Calculated properties

HSE12s predicts that the (100) surface plane of orthorhombic AlCo2Zr2 (Immm, orthorhombic) (6.0 Å thick film) has a density of states within about 0.2 eV of the Fermi level of 0.884 states/eV per atom. HSE06 hybrid DFT predicts that tetragonal GeTaTi (I4/mmm, tetragonal) has a computed band gap of 0.00 eV. r2SCAN meta-GGA gives a neutral vacancy on the Zn sublattice (VZn) (site 1 of 3) in rhombohedral ordered Mg1.5Zn1.5La (R3m, rhombohedral) (32-atom host supercell, chemical potentials taken from the elemental phases) a defect formation energy of 0.71 eV. HSE06 hybrid DFT gives the (11-20) surface plane of hexagonal CuPSr (P-6m2, hexagonal) (10.1 Å thick film) an electron affinity of 2.63 eV. HISS gives monoclinic Al2Ga2InP5 (Cm, monoclinic) a computed band gap of 2.50 eV. r2SCAN meta-GGA predicts that the (101) surface plane of tetragonal BeCu2I4 (I-42m, tetragonal) (5.3 Å thick film) has a surface energy of 0.12 J/m2. BEEF-vdW predicts that the (110) surface of MoP (I41md) (5.6 Å film) has a density of states within about 0.2 eV of the Fermi level of 1.115 states/eV per atom. r2SCAN meta-GGA gives neutral Sc on the Al site (ScAl) in rhombohedral AlPt3Sc2 (R-3m, rhombohedral) (24-atom host supercell, chemical potentials taken from the elemental phases) a defect formation energy of 0.75 eV. DFT (PBEsol) predicts that neutral Si on the Cu site (SiCu) (site 4 of 4) in orthorhombic Cu6InSi (Pmm2, orthorhombic) (32-atom host supercell, chemical potentials taken from the elemental phases) has a defect formation energy of 0.46 eV. r2SCAN meta-GGA predicts that Br incorporated on the N sublattice (BrN) in cubic MnN (Fm-3m, cubic) (1 out of 16) (remark: not the ground state; doubtful: it includes the strain energy of another functional's geometry) has a substitution energy of 4.69 eV. HSE06 hybrid DFT predicts that orthorhombic Ba3In2Sn3 (Cmcm, orthorhombic) has a bulk modulus of 31 GPa. r2SCAN meta-GGA gives the (11-20) surface plane of trigonal Cu5Ni (P-3m1, trigonal) (7.5 Å thick film) a density of states within about 0.2 eV of the Fermi level of 0.438 states/eV per atom, a spin polarisation near the Fermi level of -18.45 % and a largest spin moment on one atom of 0.632 μB. PET-OMAD-S (machine-learned potential) gives monoclinic AsBa2PZn (P2_1/m, monoclinic) an elastic Debye temperature of 179.8 K. DFT (PBEsol) gives Sb incorporated on the Ge sublattice (SbGe) (site 6 of 7) in monoclinic Ge7S2Se2Te3 (Cm, monoclinic) (1 out of 28) a substitution energy of 0.80 eV. HSE06 hybrid DFT gives triclinic Ag5O9Sc (P1, triclinic) (near configuration) a lattice constant a of 7.671 Å, a lattice constant b of 7.740 Å, a lattice constant c of 8.116 Å and a shortest distance between the two Sc atoms of 3.311 Å. TASK gives CsAgRuBr5Cl (P1) a net moment of 0.22 μB/atom.